According to GGA-PBEsol, Ru2NiSi2 (space group I4mm) has an E_form of -0.5 eV/atom.
At the GGA-PBEsol level, Ba2AgCuTe2F2 (space group #115) shows a V/N of 23 A^3/atom.
According to GGA-PBEsol, ZrIrCuIn (space group F-43m) has a V/N of 17 A^3/atom.
According to EAM (force field), TiPt7 (space group #139) has a lowest zone-centre optic mode frequency (negative when imaginary) of 68.02 cm-1.
According to r2SCAN meta-GGA, Pb2Zn3S5 (space group R3m) (at 3 GPa) has a hole effective mass mh* harmonically averaged over directions of 0.595 mₑ.
According to TM, LiH2I (space group P21/m) has a theoretical minimum direct band gap of 4.833 eV.
At the DFT-LDA level, K2RuF6 (space group #164) shows a V/N of 13 A^3/atom.
According to MACE-MPA-0 (machine-learned potential), Mn2C (space group Pnnm) (+1.6% uniaxial strain along [010]) has a V/N of 9 A^3/atom.
According to GGA-PBEsol, Zr2MnHg (space group #123) (7.5 GPa) has an a-axis lattice constant of 4.557 Å, a cell parameter along the c axis of 3.365 Å, a calculated density of 10.41 g cm⁻³, a mean nearest-neighbor separation of 2.833 Å and an average Hg-site bond length (8 nearest neighbors) of 2.833 Å.
According to rMS-RPBEl, Y5SiS4 (space group #87) has a density of states N(E) averaged over approximately EF ± 0.2 eV of 0.350 states/eV per atom.
At the GGA-PBEsol level, PuRu2 (space group #194) shows a density of states N(E) averaged over approximately EF ± 0.4 eV of 2.234 states/eV per atom, a spin polarization ratio near the Fermi energy of 56.86 % and a highest spin magnetic moment among all atomic sites of 4.725 μ_B.
According to RPA@r²SCAN, CaPd5 (space group #216) (remark: doubtful: it includes the strain energy of another functional's geometry) has an E_form of -0.3 eV/atom.
At the DFT-LDA level, Ti3Pt (space group #221) shows a density of states N(E) averaged over approximately EF ± 0.2 eV of 1.554 states/eV per atom and a mean Fermi velocity ⟨vF⟩ of 2.529 10⁵ m/s.
According to r2SCAN meta-GGA, TlRhCrO6 (space group #149) (remark: doubtful) has a calculated density of 7.224 g cm⁻³, a mean nearest-neighbor separation of 1.942 Å, an a-axis lattice constant of 5.078 Å, a cell parameter along the c axis of 4.687 Å and an average Rh-site bond length (6 nearest neighbors) of 1.947 Å.
At the r2SCAN meta-GGA level, Au3B2 (space group #74) shows a calculated density of 14.17 g cm⁻³, a mean nearest-neighbor separation of 2.251 Å, an a-axis lattice constant of 3.218 Å, a lattice parameter b of 5.608 Å, a cell parameter along the c axis of 15.91 Å and a mean radius of the first coordination shell around the gold site of 2.310 Å.
According to r²SCAN+rVV10, Ge2SiC (space group R-3m) (at 1.5 GPa) has an a-axis lattice constant of 3.707 Å, a cell parameter along the c axis of 35.40 Å, a calculated density of 4.384 g cm⁻³, a mean nearest-neighbor separation of 2.129 Å, a d_min(Ge–first shell) of 1.933 Å and a longest Ge–neighbour distance in the first coordination sphere of 2.360 Å.